First-principles data

crystal  space group  method  remark  energy of mixing from TiAuAl2 and TiAuGa2 in the P4/mmm structure [meV/atom]
Ti-Au-Al-Ga compound Ti2Au2AlGa3  Fmmm, #69  MS0  doubtful: it includes the strain energy of another functional's geometry  -1.920